Calculated properties

| Formula | Space group | Case | Functional | Remark | Result |
|---|---|---|---|---|---|
| scandium trialuminide (Al3Sc) | Pm-3m | self-supporting film (orientation (111), thickness 3.07 nm), 13 atomic layers, with 3.5 F atoms/nm² adsorbed in an ordered layer on the top face | DFT-r2SCAN | - | F height above the topmost atom of the film 1.26 angstrom; d_min(F_ads–Al) 1.80 angstrom; d_min(F_ads–Sc) 2.13 angstrom |
| niobium phosphide (NbP) | I4_1md | self-supporting film (orientation (112), thickness 0.66 nm), 6 atomic layers, unlike faces with the top one Nb-terminated, with 3.4 F atoms/nm² adsorbed in an ordered layer on the top face | DFT-r2SCAN | magnetic here, unlike the bulk, perhaps spuriously | F height above the topmost atom of the film 1.41 angstrom; d_min(F_ads–Nb) 2.15 angstrom |